Simulation summary

C18H18GeSn in P-1; r2SCAN with spin–orbit coupling; valence spin splitting: 0.00 meV; valence spin splitting coefficient α: 0.00 eV Å; conduction spin splitting: 0.00 meV; conduction spin splitting coefficient α: 0.00 eV Å
Zr2Ni2Zn in P4/mbm; r2SCAN; reflectance (450 nm): 50 %; reflectance (550 nm): 54 %; reflectance (633 nm): 54 %; reflectance (650 nm): 55 %
Ra2NiBr6 in P2_1/c; r2SCAN+U+rVV10; energy above hull: 13 meV/atom; density: 5.96 g/cm³; formation energy with spin-orbit coupling: -1.877 eV/atom
C16H13BrOS in Cc; r2SCAN+rVV10; energy of formation: -0.04 eV per atom
Eu7H12Br2 in P-6; r2SCAN; volume: 15.3 Å³ per atom
InNb4Te4Se4 in R3m; r2SCAN+rVV10 shifted to the HSE06 gap; refractive index at 589 nm (across c): 3.32; refractive index at 589 nm (along c): 2.97
Sn2TeSe3 in Pm; r2SCAN+rVV10; electron mass (along c): 0.26 m_e; electron mass (along a): 0.50 m_e; electron mass (along b): 0.55 m_e
C13H13CuN3O3 in P2_1; r2SCAN+rVV10; electrons per atom (filled shells, N 2p): 3.2; band centre from the valence band top (filled shells, N 2p): -5.24 eV; electrons per atom (filled shells, H 1s): 0.7; band centre from the valence band top (filled shells, H 1s): -5.98 eV; electrons per atom (filled shells, Cu 3d): 9.3; band centre from the valence band top (filled shells, Cu 3d): -2.10 eV
Mg3Rh3CuZn2 in P-62m; r2SCAN; unscreened plasma energy of free electrons: 5.00 eV; least unscreened plasma energy over polarisations: 3.99 eV; lowest plasmon: 13.94 eV; plasmonic quality −ε1/ε2 at 633 nm: 0.31; sunlight absorbed by an opaque piece: 40 %; daylight through a 10 nm film: 34 %
HfCu3 in Pmmn; r2SCAN; mean Bader basin volume (Hf): 13.2 Å³; mean Bader basin volume (Cu): 14.1 Å³
ScRuZn in I4mm; r2SCAN; electrons per atom (filled shells, Sc 3d): 1.9; band centre from the Fermi level (filled shells, Sc 3d): -2.06 eV; electrons per atom (filled shells, Ru 4d): 7.7; band centre from the Fermi level (filled shells, Ru 4d): -1.97 eV; electrons per atom (filled shells, Zn 3d): 9.9; band centre from the Fermi level (filled shells, Zn 3d): -7.24 eV
CH3O3PSn in P2_1/c; r2SCAN+rVV10; energy of formation: -1.22 eV per atom
MgZrRuSn in F-43m; HSE06; theoretical band gap: 1.31 eV
Sr3GdRhO6 in R-3c; HSE06; theoretical band gap: 3.90 eV
MgRh6Al5 in Immm; r2SCAN; states at the Fermi level per eV per atom of its element (Rh 4d): 0.16; states at the Fermi level per eV per atom of its element (Al 3p): 0.088
Na4ZnAs2 in R-3m; r2SCAN+rVV10; nearest neighbours (Zn–As): 2.28 Å; nearest neighbours (Na–As): 2.94 Å
Am5CmN6 in C2/m; HSE06; theoretical gap of one spin: 1.95 eV
Sr2Cu2ZnO2Se2 in I4/mmm; r2SCAN; bulk over shear modulus: 2.11; longitudinal sound speed: 4.65 km/s; transverse sound speed: 2.51 km/s; mean sound speed: 2.80 km/s; Debye temperature: 325 K; minimum lattice thermal conductivity: 0.82 W/(m K)
Zr3Ga3Al in C2/m; r2SCAN; mean interband ε2 from 800 to 2500 nm: 33
Ba3Po2Se in P-3m1; r2SCAN+rVV10; nearest neighbours (Ba–Se): 3.36 Å; nearest neighbours (Ba–Po): 3.54 Å
ThCoSb in F-43m; r2SCAN; elastic constant (C11): 256 GPa; elastic constant (C12): 47.2 GPa; elastic constant (C44): 30.4 GPa
ZrTi5Co4 in P4/mmm; r2SCAN with spin–orbit coupling; orbital moments (spins along c, Zr): -0.004 μB; orbital moments (spins along a, Zr): -0.001 μB
C18H30F2O2P2 in P-1; r2SCAN+rVV10; electrons per atom (filled shells, O 2p): 4.6; band centre from the valence band top (filled shells, O 2p): -5.29 eV; electrons per atom (filled shells, F 2p): 5.2; band centre from the valence band top (filled shells, F 2p): -6.37 eV
C18H18N4NiO6 in P-1; r2SCAN+rVV10; site moments (Ni): 1.67 μB